Computed values

r2SCAN+rVV10 shifted to the HSE06 gap gives SnLa2Se4 (C2/m, monoclinic) a n∞ of 2.89, an optical permittivity ε_opt of 8.33, a real refractive index (589 nm) of 3.58, a zero-frequency electronic birefringence Δn(0) of 0.156, a Δn at 589 nm of 0.419 and a direct-transition absorption onset at α = 1 × 10⁴ cm⁻¹ of 1.82 eV.
r2SCAN shifted to the HSE06 gap gives cadmium metaphosphate (CdP2O6) (C2/c, monoclinic) a n∞ of 1.60, an optical permittivity ε_opt of 2.55, a real refractive index (589 nm) of 1.61, a zero-frequency electronic birefringence Δn(0) of 0.021, a Δn at 589 nm of 0.022 and an Abbe number Vd of 75.
r2SCAN shifted to the HSE06 gap gives AgZn(SO4)2 (C2/m) a n∞ of 2.06, an optical permittivity ε_opt of 4.24, a real refractive index (589 nm) of 2.00, a zero-frequency electronic birefringence Δn(0) of 0.387, a Δn at 589 nm of 0.895 and a direct-transition absorption onset at α = 1 × 10⁴ cm⁻¹ of 1.72 eV.
r2SCAN shifted to the HSE06 gap+SOC gives Tl2ZnGeTe4 (I-42m) a n∞ of 3.65, an optical permittivity ε_opt of 13.3, a real refractive index (589 nm) of 3.95, a zero-frequency electronic birefringence Δn(0) of 0.172, a Δn at 589 nm of 0.808 and a direct-transition absorption onset at α = 1 × 10⁴ cm⁻¹ of 0.98 eV.